DFT results

When the reaction TiCp(NH)* → TiCpN* + H* on N/Ti-terminated TiN(100) is calculated with harmonic transition-state theory on rev-vdW-DF2 (remark: this method missed its lab check on barriers; the barrier may be too low, as DFT didn't follow the whole path), the log10 of the forward rate constant in s⁻¹ (200 °C) is 2.5, the log10 of the forward rate constant in s⁻¹ (300 °C) is 4.2, the log10 of the forward rate constant in s⁻¹ (400 °C) is 5.5 and the log10 of the backward rate constant in s⁻¹ (300 °C, per site at unit coverages) is 12.6.